At the DD-PBE0 level, interstitial O in amorphous In-Zn oxide (In:Zn = 1:3) (at a site where it rests at charge 0 as a peroxide ion, with O bonded to Zn at 2.07 Å, In at 2.28 Å, In at 2.41 Å, and O bonded to Zn at 2.05 Å, Zn at 2.10 Å, In at 2.22 Å, Fermi level at the conduction band minimum, against ½O2) (remark: a learned potential made the glass; not checked against measurements, and a related check on crystals missed; one site in one model; includes a lasting rearrangement of the glass) shows a formation energy (charge 0) of 0.81 eV.

According to ωB97M-V//ωB97X-D3(BJ), the gas-phase dissociation Al(SiH3)Cl2⁻ → AlCl2⁻ + SiH3 (remark: not checked against measurements) has a dissociation energy at 0 K of 1.76 eV.

At the transition-state theory on HSE06-D3(BJ)//r2SCAN+rVV10 level, H2 adsorbed on a full inhibitor layer of ethanol (bound by EtOH + OH* → C2H5O* + H2O; 5.6 per nm²) on Cu2O(100) with 5.6 bridging OH/nm² (model of native copper oxide) (supercell area of 1.43 nm²) (remark: r2SCAN+rVV10 missed its lab check on layers' densities and losses) shows a log10 of the rate constant of molecular desorption in s⁻¹ (150 °C) of 11.9, a log10 of the rate constant of molecular desorption in s⁻¹ (250 °C) of 11.9, a log10 of the rate constant of molecular desorption in s⁻¹ (350 °C) of 11.8 and a log10 of the rate constant of molecular desorption in s⁻¹ (450 °C) of 11.8.

At the r2SCAN ΔSCF on r2SCAN+rVV10 geometries level, a surface Rh atom (bonded to 9 Rh; level with the surface's top heavy atom; one of 16 alike) of bare Rh(111) surface shows a core-level Rh 3d5/2 binding energy (from the Fermi level, calibrated to one measured line) of 306.79 eV, a core-level Rh 3d5/2 binding-energy shift (relative to the substrate's own line) of -0.43 eV, an initial-state part of the Rh 3d5/2 shift (relative to the substrate's own line) of -0.47 eV and a final-state (screening) part of the Rh 3d5/2 shift (relative to the substrate's own line) of 0.04 eV.

At the r2SCAN+rVV10 level, the reaction O-H* + SiMe2(NMe2)2 → O-SiMe2(NMe2)* + HNMe2 (SiMe2(NMe2)2 = bis(dimethylamino)dimethylsilane) on OH-terminated amorphous TiO2 (4.1 OH nm⁻²) (supercell area of 1.46 nm²) (remark: one patch of a glass that a learned potential made; the saddle may be that of another motion) shows a Bader charge of the reacting O atom at the transition state of -0.98 e, a Bader charge of the reacting H atom at the transition state of 0.45 e, a Bader charge of the reacting Si atom at the transition state of 3.04 e and a Bader charge of the reacting N atom at the transition state of -1.28 e.

According to PBEsol + Boltzmann transport with a constant relaxation time, full-Heusler LuNi2Sn (DFT-r2SCAN optimised crystal structure) (remark: the same calculation in r2SCAN missed its lab check on Hall coefficients for a constant mean free path) has an ordinary weak-field Hall coefficient at 295 K (negative if electron-like) of 2.96 ×10⁻¹⁰ m³/C.

According to r2SCAN with half a core hole, an O atom (neighbours Ga at 1.84 Å (which has 4 O), Zn at 1.91 Å (4 O), Zn at 1.94 Å (4 O)) in a-InGaZnO (In:Ga:Zn = 1:1:4) (melt-quench model no. 4, without defects, 1 eV smearing, energy calibration from the experimental ZnO peak position) (remark: not checked against measurements; a learned potential made the glass) has a peak cross-section of the O K-edge absorption (1st of 2 peaks) of 1.46 Mb and a peak cross-section of the O K-edge absorption (2nd of 2 peaks) of 0.54 Mb.

According to HSE06, silicon-site nickel in 3C-silicon carbide in #216 (charge state +2) (remark: from a small supercell, whose images affect the defect strongly) has a distance from Ni to C (the 4 nearest C) of 1.90 Å and a stretching force constant between Ni and C (the 4 nearest C) of 6.3 eV/Å².

At the LC-ωPBE-D3(BJ)/SMD//B3LYP-D4 level, the process Si(CH3)(NH2)2(NHSiH3) + HF → SiF(CH3)(NH2)2 + SiH3(NH2) in the aqueous phase (un-ionized molecules at 1 M in pure water, without explicit solvation) (remark: checked against only a few measurements; the continuum hydrates HF too weakly) shows a Gibbs energy of reaction at 25 °C of -82.3 kJ/mol.

According to CCSD(T)//ωB97X-D3(BJ), dissociative electron attachment to gas-phase SnH2(OH)2 producing SnH2(OH)⁻ and OH (remark: not checked against measurements) has a thermochemical threshold energy at 0 K of 1.93 eV.

According to transition-state theory on ωB97M-V//r2SCAN+rVV10, the reaction Mo(CO)5* + H2 → Mo(CO)5(H2) (which leaves the surface) on AlN(0001), with NH2 on three in four of the top Al atoms and NH3 on the rest, carrying the product of Mo(CO)6 → Mo(CO)5* + CO (1.00 nm² cell, gas at 10 Pa) (remark: not checked against measurements; the polar slab has an unscreened field) has a Arrhenius activation energy of the reaction from the adsorbed state (250 °C) of 0.92 eV, a log10 of the rate constant of the reaction from the adsorbed state in s⁻¹ (250 °C) of 2.5, a log10 of the reverse rate constant in s⁻¹ (250 °C) of 7.6 and a log10 of the reaction probability per collision (250 °C) of -9.3.

According to HSE06, aluminum-site iridium in α-alumina in #167 (total magnetic moment 1 μB for q = -3 and 0 μB for q = -4) (remark: one charge is never the lowest (negative U); an unsure charge correction; such energies were too low in their lab check) has a vertical photoionization energy (electron release from charge -4) of 3.62 eV and a vertical emission energy if radiative (hole capture at charge -4) of 4.50 eV.

At the ωB97X-D3(BJ) level, gaseous tBuI (name: tert-butyl iodide) shows a C-H bond length of 1.100 Å, a C-C bond length of 1.526 Å and a C-I bond length of 2.165 Å.

At the HSE06 level, Ti,C-codoped wurtzite Al0.67Sc0.33N with 8.33% of the cation sites occupied by Ti and 8.33% of the anion sites by C (cell and ions relaxed to zero stress, one Al28Sc16Ti4C4N44 SQS cell, single ferroelectric domain) (remark: the same calculation in r2SCAN+rVV10 missed its lab check) shows a piezoelectric constant d33 of 32.1 pm/V, a piezoelectric constant d31 of -11.0 pm/V, a piezoelectric constant d15 of -1.5 pm/V and a piezoelectric constant d33,f of a clamped film (along c) of 15.87 pm/V.

At the transition-state theory on optB88-vdW//r2SCAN+rVV10 level, the reaction C4H9S* → C4H8 + SH* at a full inhibitor layer of butanethiol (bound by BuSH → C4H9S* + ½ H2; 6.1 per nm²) on bare Co(0001) (1.47 nm² cell) (remark: r2SCAN+rVV10 missed its lab check on layers' densities and losses; with estimated vibrations) shows a log10 of the rate constant of desorption of the gaseous product in s⁻¹ (250 °C) of 11.9.

At the r2SCAN+rVV10//rev-vdW-DF2 level, RuO2 on Ru(10-11) (remark: the same calculation in rev-vdW-DF2 missed its lab check) shows an adsorption energy (negative if bound) of -6.80 eV and a formation energy (against Ru(s), H2O(g) and H2(g)) of -0.30 eV.

According to LAK on r2SCAN geometries, an O atom (bonded to 1 In, 1 Ga and 3 Zn; 3.37 Å from the defect) at an O vacancy (charge 0; the missing O was bonded to 1 In and 2 Ga; nearest metals Ga at 1.2 Å, In at 1.9 Å, Ga at 2.1 Å, Ga at 3.3 Å and Zn at 3.4 Å) in amorphous In-Ga-Zn oxide (In:Ga:Zn = 2:1:2) (remark: such values missed their lab check; a learned potential made the glass; it may ionize in a larger cell) has a quadrupole coupling C_Q of ¹⁷O of -1.06 MHz.

At the RPBE//r2SCAN+rVV10 level, the removal of one surface atom as ZnCl2(g) on rearranged form of amorphous InGaZnO4 with OH, after replacing 6.9 OH per nm² by Cl (1.16 nm² cell) (remark: not checked against measurements; a rebuilt layer, which a real surface needn't reach; an upper bound; one patch of a glass that a learned potential made) shows a removal energy (at the easiest site found, with any ligands taken from the surface) of 1.13 eV.

According to rev-vdW-DF2, a supported Rh2 cluster on the bare (10-10) facet of ZnO in the wurtzite (B4) structure (putative global minimum, unreacted with the surface) (remark: the same calculation in r2SCAN+rVV10 missed its lab check; rests on an intact structure that is metastable against reacting with the surface) has a binding energy per atom against isolated adatoms (positive if bound) of 0.84 eV, an energy to detach one atom as an isolated adatom of 1.68 eV, an energy per atom relative to the bulk metal of 2.73 eV and a binding energy per atom against free atoms (positive if bound) of 3.38 eV.

According to PBEsol, Hf5Sn3 in P63/mcm (r2SCAN structure) has a product ρλ of resistivity and mean free path (constant mean free path, along a) of 35.1 ×10⁻¹⁶ Ω m², a product ρλ of resistivity and mean free path (constant mean free path, along c) of 17.5 ×10⁻¹⁶ Ω m² and a product ρλ of resistivity and mean free path (constant mean free path, from the conductivity's mean over directions) of 26.3 ×10⁻¹⁶ Ω m².

According to B3LYP-D4/C-PCM with 12 explicit outer waters, [Pb(C3H4N2)(H2O)5]²⁺(aq) (pentagonal pyramidal, singlet, ligand bound by 1 ring N, protonated at ring N; ligand, in any protonation state: pyrazole) has a mean bond length from Pb to the ligand's ring N of 2.469 Å, a mean bond length from Pb to water of 2.696 Å, a number of hydrogen bonds donated to the outer waters of 10 and a number of hydrogen bonds accepted from the outer waters of 4.

According to PBEsol ΔSCF on r2SCAN geometries, a pair made of oxygen-site nitrogen and gallium-site germanium in beta-gallium oxide in #12 (charge 0, on the Ga site with 4 O at 1.84 to 1.87 Å and the O site with 4 Ga at 1.87 to 2.07 Å, atom: O with 1 Ge at 1.80 Å and 2 Ga at 1.88 to 1.99 Å, 1.8 Å from the defect) (remark: such values missed their lab check) has a core-level O 1s binding-energy shift (relative to the same site in the perfect crystal) of 0.49 eV and a core-level O 1s binding-energy shift (relative to the mean over O's sites in the perfect crystal) of 0.60 eV.

At the r2SCAN ΔSCF on r2SCAN+rVV10 geometries level, a Hf atom (bonded to 4 I, and to 2 Si of the surface) of intact adsorbed HfI4 on clean (100) surface of silicon with p(2×2) ordering of buckled dimers (at a coverage of 0.85/nm²) (remark: its lab check passed, but had no case like this; its calibration, in a metal, may not carry over; less sure, as electrons probably drifted into a level that the hole pulls down; less sure for a transition metal in a compound) shows a core-level Hf 4f7/2 binding energy (from the vacuum level of the adsorbate-free surface, calibrated to one measured line) of 20.96 eV.

At the ωB97M-V/SMD//B3LYP-D4 level, the reaction of the OH⁻ anion with Ge(GeH3)(SiH3)(OH)–SiH3 (model compound for SiGe) that cleaves the Ge–Si linkage in water (1 M etchant, 3 more waters treated explicitly, associative channel) (remark: this method missed its lab check; no saddle was found, so a constrained structure stands in for it) shows a Gibbs energy of the second transition state relative to the separated reactants (Ge-Si breaks, 25 °C) of 78.5 kJ/mol.

According to LC-ωPBE-D3(BJ)/SMD//B3LYP-D4 with no outer waters, the aqueous conversion of [TaCl2(OH)4]⁻ (octahedral, singlet) to [TaOCl2(OH)2]⁻ (square pyramidal, singlet) (equation balanced using liquid H2O) (remark: not checked against measurements) has a standard Gibbs energy change at 25 °C of 15.8 kJ/mol.

At the RPBE level, a regular Si-O bond near the interface of amorphous SiO2 on amorphous InGaZnO4 (0.1 Å into the amorphous InGaZnO4 from interface 2, total charge 0, reaction: Si-O + H2 → Si-H + H-O) (remark: one path at one site in one model; an end point may not be fully relaxed; the path dips below its end; the products have a lower arrangement; not checked against measurements) shows an energy of the final state relative to the neutral site alone and H2 in the gas of 1.89 eV.

At the PBEsol on r2SCAN geometries level, platinum on an iridium site at a coherent twin boundary (CTB) on (111) in iridium in #225 (remark: not checked against measurements) shows a segregation energy (on the site nearest the fault plane, negative if bound) of -0.031 eV.

At the HSE06 on r2SCAN+rVV10 geometries level, the Fe_Ti–V_O defect complex at the 180° (100) domain wall in tetragonal BaTiO3 (with a and b clamped to SrTiO3, charge +1, defect at (0.5, 0.5, 0.5) and (0.5, 0.5, 0) of the non-polar parent's cell, one defect per 65 Å² of wall) (remark: not checked against measurements; the defect partly reverses its neighbours; uncorrected for its images' field, which can attract the wall) shows a binding energy to the wall (positive if they attract) of 0.023 eV and a size of its energy difference between the two domains of 0.035 eV.

At the scalar-relativistic ωB97M-V level, an isolated system of one neutral vanadium atom and one neutral rubidium atom (lowest state found, referenced to the free atoms) (remark: not checked against measurements) shows an interaction energy (0.6 Å apart) of 833.5 eV, an interaction energy (0.7 Å apart) of 508.3 eV, an interaction energy (0.8 Å apart) of 315.4 eV, an interaction energy (0.9 Å apart) of 197.9 eV, an interaction energy (1 Å apart) of 127.9 eV and an interaction energy (1.1 Å apart) of 83.89 eV.

At the r2SCAN+rVV10 level, HfCl4 adsorbed on hydroxylated hexagonal La2O3(0001), with 10.0 OH per nm² (coverage 0.83 per nm², intact) (remark: one of several forms of this termination; the surface is metastable, as it has a lower form; a bond of the surface opens) shows a shortest bond from adsorbate Cl to surface La of 3.13 Å, a shortest bond from adsorbate Hf to surface O of 1.97 Å, a shortest hydrogen bond (O-H···Cl, from the surface's H to the acceptor) of 2.18 Å and a largest change in Hf-Cl bond length on adsorption of 0.263 Å.

At the r2SCAN on r2SCAN+rVV10 geometries level, an O atom (in C9H17HfN2O3; bonded to H and O, and to Hf of the surface; donating an H bond to O) of the adsorbed product of the step O-Hf(C5H5)(NMe2)2* + O3 → O-Hf(C5H5)(NMe2)(NMeCH2-OOOH)* (earlier: HfCp(NMe2)3 binds at O-H and loses NMe2 as HNMe2) on (-111)-oriented monoclinic HfO2 after surface hydroxylation (2.3 × 10¹⁴ terminal and 2.3 × 10¹⁴ bridging OH groups/cm²) (at a coverage of 0.76/nm²) (remark: the product may have lower forms) shows a Bader charge of O (ground state) of -0.71 e.

At the B2GP-PLYP-D3(BJ)//ωB97X-D3(BJ) level, gas-phase Ni(CO)2(OH2)⁺ production via e⁻ + Ni(CO)3(OH2) → Ni(CO)2(OH2)⁺ + CO + 2e⁻ (remark: not checked against measurements; the double hybrid and the other functionals disagree) shows a thermochemical threshold energy at 0 K of 9.77 eV.